Computed values

The (11-20) face of MgCd2SeTe2 (P3m1, #156) (film thickness 4.5 Å) was studied in DFT-PBEsol, where its surface formation energy equals 0.3 J m-2.
Within DFT-PBEsol, the (1 1 0) face of δ-TiH2 (Fm-3m, #225) (film thickness 4.7 Å) (remark: doubtful: it includes the strain energy of another functional's geometry) is found to have a surface formation energy of 1.8 J m-2.
Within PET-OMAD-S (machine-learned potential), the (1 1 0) face of MoCu2Al (P4/mmm, #123) (film thickness 3.9 Å) is found to have a surface formation energy of 1.7 J m-2.
The (11-20) face of YCoO3 (R-3c, #167) (film thickness 10.7 Å) was studied in DFT (LDA) (remark: doubtful: it includes the strain energy of another functional's geometry), where its surface formation energy equals 1.8 J m-2.
The (11-20) face of wurtzite AlP (P6_3mc, #186) (film thickness 5.8 Å) was studied in MACE-MPA-0+D3(BJ) (machine-learned potential), where its surface formation energy equals 1.0 J m-2.
The (0 1 0) face of ordered MgSe0.75Te0.25 (Cm, #8) (film thickness 4.3 Å) was studied in DFT (LDA) (remark: doubtful: it includes the strain energy of another functional's geometry), where its surface formation energy equals 0.5 J m-2.
The (0 0 1) face of ordered W0.6Mo0.4Si2 (Fmmm, #69) (film thickness 11.3 Å) was studied in WC, where its surface formation energy equals 2.5 J m-2.
Within DFT-PBE, the (010) surface of PdNiSi2 (Pmc21) (11.9 Å film) is found to have a surface formation energy of 1.7 J m-2.
The (1 0 0) face of tetragonal Bi2Pd (film thickness 6.7 Å) was studied in PET-OMat-S (machine-learned potential), where its surface formation energy equals 0.5 J m-2.
The (100) surface of Co3PdGe4 (C2/m) (17.3 Å film) was studied in DFT-PBE, where its surface formation energy equals 1.7 J m-2.
Within DFT-PBE, the (1 0 0) face of ordered Hf0.5Ti0.5GeSi (C2, #5) (film thickness 8.7 Å) (remark: doubtful: it includes the strain energy of another functional's geometry) is found to have a surface formation energy of 1.5 J m-2.
Within PET-MAD-S 1.6 (machine-learned potential), the (11-20) face of Cd2PI (R3m, #160) (film thickness 6.5 Å) is found to have a surface formation energy of 0.3 J m-2.
Within PET-OMat-S (machine-learned potential), the (1 1 0) face of B1 BaS (film thickness 9.1 Å) is found to have a surface formation energy of 0.6 J m-2.
Within DFT-PBEsol, the (11-20) surface of Li2NbBiO6 (R-3) (10.5 Å film) (remark: doubtful: it includes the strain energy of another functional's geometry) is found to have a surface formation energy of 1.0 J m-2.
The (11-20) face of ZnFeTe2 (P-3m1, #164) (film thickness 8.3 Å) was studied in DFT-PBE (remark: doubtful: it includes the strain energy of another functional's geometry), where its surface formation energy equals 0.4 J m-2.
The (0 1 0) face of HfWO4 (Pmmm, #47) (film thickness 10.3 Å) was studied in DFT (r2SCAN) (remark: doubtful: it includes the strain energy of another functional's geometry), where its surface formation energy equals 1.3 J m-2.
Within DFT-PBE, the (110) surface of B19 MoIr (Pmma) (4.7 Å film) is found to have a surface formation energy of 3.0 J m-2.
The (0 1 0) face of Lu2InAl2As (Amm2, #38) (film thickness 6.3 Å) was studied in PBE+D3 (remark: doubtful: it includes the strain energy of another functional's geometry), where its surface formation energy equals 1.2 J m-2.
Within DFT (LDA), the (11-20) face of AlCu (P-6m2, #187) (film thickness 5.5 Å) (remark: doubtful: it includes the strain energy of another functional's geometry) is found to have a surface formation energy of 1.3 J m-2.
The (1 1 1) face of antifluorite Be2B (Fm-3m, #225) (film thickness 10.6 Å) was studied in PET-OMat-S (machine-learned potential), where its surface formation energy equals 1.5 J m-2.
Measurements on SiO2 (quartz, P3121) find a mean surface energy of 0.78 J/m² (powder). The (0001) face of quartz (SiO2) (P3_221, #154) (film thickness 5.5 Å) was studied in PET-OMat-S (machine-learned potential), where its surface formation energy equals 2.2 J m-2.
Within MACE-MPA-0 (machine-learned potential), the (0 1 0) face of ordered LiTa0.5Nb0.5O3 (Amm2, #38) (film thickness 6.6 Å) is found to have a surface formation energy of 0.2 J m-2.
Within MACE-MPA-0 (machine-learned potential), the (001) surface of Pd2Ni3 (Immm) (6.8 Å film) is found to have a surface formation energy of 1.6 J m-2.
The (1 1 0) face of HfTaC2 (P4/mmm, #123) (film thickness 6.8 Å) was studied in DFT-PBEsol, where its surface formation energy equals 1.8 J m-2.